At the PBEsol on HSE06 geometries level, a Si vacancy with added 2 H (charge -1; spin moment 1 μB; 2.5 Å into the Si0.75Ge0.25 from the Si0.75Ge0.25/SiO2 interface at the channel's upper face; nearest its centre are H at 0.9 Å, H at 0.9 Å and Si at 2.3 Å) in a stack of HfO2/SiO2 on (001) Si0.75Ge0.25 coherently strained to silicon (remark: atoms' shifts narrowly missed their lab check; one small model of the interface; the alloy is an ordered stand-in) shows a defect-induced initial-state Ge 2p CLS of a single atom at 4.2 Å from the centre of the defect of -0.32 eV, a defect-induced initial-state Si 2p CLS of a single atom at 4.3 Å from the centre of the defect of -0.36 eV, a defect-induced initial-state Ge 2p CLS of a single atom at 4.3 Å from the centre of the defect of -0.19 eV and a defect-induced initial-state Si 2p binding-energy shift averaged over 2 atoms 4.4 Å from the defect center of -0.35 eV.